Calculated properties

Crystal	Space group	System	observed	Method	Result
ThCr2Si2-type BaNi2As2	-	uniaxial [001] strain of -2%	-	DFT-PBE	cell volume per atom 20.4 Å3/atom
tetragonal MnFePd6	P4/mmm	(001) biaxial strain, ε = +1.5%	-	PET-OMat-S (machine-learned potential)	cell volume per atom 15.0 Å3/atom
matlockite-type BaFCl	P4/nmm	(001) biaxial strain, ε = +1.6%	unstrained BaFCl (tetragonal, P4/nmm): refractive index 1.64 (at 589 nm, single index listed)	DFT-PBE	lowest optical phonon frequency at Γ (imaginary shown as negative) 75.97 cm^-1; mean clamped-ion dielectric constant 2.903; directionally averaged long-wavelength refractive index 1.704; extraordinary minus ordinary refractive index -0.005
rhombohedral Li2TaNbO6	R-3	uniaxial [1-100] strain of -2%	-	DFT-PBEsol	⟨ε⊥⟩ 0.436 %